BN (F-43m), interstitial Fe, charge -1, 1 unpaired electron, no free-carrier scattering
functional: r2SCAN + T-matrix and Boltzmann transport
remark: this method missed its lab check on dopants that give free carriers; the defect's scattering is probably a little low; leaves out scattering by the defect's spin or reorientation; may not be converged in the phonon mesh; rough, as it's largely extrapolated to long waves
lattice thermal conductivity at 300 K for a defect concentration of 1 × 10²¹ cm⁻³: 66.1 W m⁻¹ K⁻¹

tetragonal rutile SnO₂, Mn on the Sn site, charge state 0, 3 unpaired spins, defect concentration 1e20 cm⁻³
functional: HSE06 (partly with r2SCAN force constants) + T-matrix and Boltzmann transport
remark: the same calculation in r2SCAN missed its lab check; leaves out scattering by the defect's spin or reorientation
lattice thermal conductivity perpendicular to the c axis at 300 K: 36.2 W m⁻¹ K⁻¹
κ_ph(300 K) along c: 52.0 W m⁻¹ K⁻¹

wurtzite GaN (P6₃mc), Na interstitial, defects of charge +1, no scattering by free electrons or holes, mean over crystal directions
functional: HSE06 (partly with r2SCAN force constants) + T-matrix and Boltzmann transport
remark: the same calculation in r2SCAN missed its lab check on dopants that give free carriers; the defect's scattering is probably a little low
300 K lattice thermal conductivity at a defect density of 1E17 cm-3: 238 W m⁻¹ K⁻¹
lattice thermal conductivity at 300 K for a defect concentration of 1 × 10¹⁸ cm⁻³: 235 W m⁻¹ K⁻¹
lattice thermal conductivity (LTC) with 1 × 10^19 defects/cm^3 at T = 300 K: 214 W m⁻¹ K⁻¹
phononic thermal conductivity at 300 K with 1 × 10²⁰ defects per cubic centimeter: 147 W m⁻¹ K⁻¹
lattice thermal conductivity at 300 K for a defect concentration of 1 × 10²¹ cm⁻³: 73.5 W m⁻¹ K⁻¹

4H-SiC, Cu on the Si site, 4H, hexagonal Si site, charge state -2, 1 unpaired electron, defect concentration 1×10²⁰ cm⁻³, free-carrier scattering neglected
functional: PBEsol (partly with r2SCAN force constants) + T-matrix and Boltzmann transport
remark: the same calculation in r2SCAN missed its lab check on dopants that give free carriers; the defect's scattering is probably a little low; leaves out scattering by the defect's spin or reorientation; rough, as its electronic state depends on the k-points; sensitive to a small gap between the defect's levels
lattice thermal conductivity perpendicular to the c axis at 300 K: 144 W m⁻¹ K⁻¹
κ_ph(300 K) along c: 134 W m⁻¹ K⁻¹

ZnTe (F4̄3m), Ga on the Zn site, 1E20 defects/cc, defect charge +1, free-carrier scattering off
functional: PBEsol (partly with r2SCAN force constants) + T-matrix and Boltzmann transport
remark: the same calculation in r2SCAN missed its lab check on dopants that give free carriers
κ_L (300 K, defect mass perturbation only): 21.6 W m⁻¹ K⁻¹

wurtzite AlN, Co interstitial, charge state +1, 2 unpaired electrons, free-carrier scattering neglected, directionally averaged
functional: r2SCAN + T-matrix and Boltzmann transport
remark: this method missed its lab check on dopants that give free carriers; the defect's scattering is probably a little low; leaves out scattering by the defect's spin or reorientation
300 K lattice thermal conductivity at a defect density of 1E17 cm-3: 344 W m⁻¹ K⁻¹
lattice thermal conductivity at 300 K for a defect concentration of 1 × 10¹⁸ cm⁻³: 337 W m⁻¹ K⁻¹
lattice thermal conductivity (LTC) with 1 × 10^19 defects/cm^3 at T = 300 K: 288 W m⁻¹ K⁻¹
phononic thermal conductivity at 300 K with 1 × 10²⁰ defects per cubic centimeter: 155 W m⁻¹ K⁻¹
lattice thermal conductivity at 300 K for a defect concentration of 1 × 10²¹ cm⁻³: 52.7 W m⁻¹ K⁻¹

ZnInGaO₄ (R3m), Co on the In site, ordered supercell, q = +1, 1 unpaired e⁻, free carriers excluded as phonon scatterers, 1×10²⁰ defects/cm³, averaged over all directions
functional: HSE06 (partly with r2SCAN force constants) + T-matrix and Boltzmann transport
remark: the same calculation in r2SCAN missed its lab check on dopants that give free carriers; the defect's scattering is probably a little low; leaves out scattering by the defect's spin or reorientation; the change in the bonds probably reaches beyond the atoms calculated; the real, disordered material conducts heat much less well
lattice thermal conductivity (T = 300 K, boundary mean free path Λ_b = 20 nm): 5.27 W m⁻¹ K⁻¹
lattice thermal conductivity (T = 300 K, boundary mean free path Λ_b = 100 nm): 9.22 W m⁻¹ K⁻¹
lattice thermal conductivity (T = 300 K, boundary mean free path Λ_b = 1000 nm): 15.4 W m⁻¹ K⁻¹

α-Ga₂O₃ (R3̄c), Mn on the Ga site, q = +1, S = 3/2, n_def = 1×10²⁰ cm⁻³, without phonon–carrier scattering, orientational average
functional: r2SCAN + T-matrix and Boltzmann transport
remark: this method missed its lab check on dopants that give free carriers; the defect's scattering is probably a little low; leaves out scattering by the defect's spin or reorientation
lattice thermal conductivity (T = 300 K, boundary mean free path Λ_b = 20 nm): 5.77 W m⁻¹ K⁻¹
lattice thermal conductivity (T = 300 K, boundary mean free path Λ_b = 100 nm): 8.94 W m⁻¹ K⁻¹
lattice thermal conductivity (T = 300 K, boundary mean free path Λ_b = 1000 nm): 13.2 W m⁻¹ K⁻¹

zinc-blende GeSi (F-43m), interstitial Cr, ordered model, charge +1, 5 unpaired electrons, no free-carrier scattering
functional: r2SCAN + T-matrix and Boltzmann transport
remark: this method missed its lab check on dopants that give free carriers; leaves out scattering by the defect's spin or reorientation; the real, disordered material conducts heat much less well
300 K lattice thermal conductivity at a defect density of 1E17 cm-3: 127 W m⁻¹ K⁻¹
lattice thermal conductivity at 300 K for a defect concentration of 1 × 10¹⁸ cm⁻³: 125 W m⁻¹ K⁻¹
lattice thermal conductivity (LTC) with 1 × 10^19 defects/cm^3 at T = 300 K: 108 W m⁻¹ K⁻¹
phononic thermal conductivity at 300 K with 1 × 10²⁰ defects per cubic centimeter: 60.7 W m⁻¹ K⁻¹
lattice thermal conductivity at 300 K for a defect concentration of 1 × 10²¹ cm⁻³: 24.1 W m⁻¹ K⁻¹

β-Si3N4 (P63/m), Cd on Si's site, charge -2, no free-carrier scattering, 1e20 defects/cm³, averaged over directions
functional: PBEsol (partly with r2SCAN force constants) + T-matrix and Boltzmann transport
remark: the same calculation in r2SCAN missed its lab check on dopants that give free carriers; the defect's scattering is probably a little low; this method makes the pure crystal's conductivity far too high
lattice thermal conductivity at 300 K with defect scattering from force-constant changes only: 61.6 W m⁻¹ K⁻¹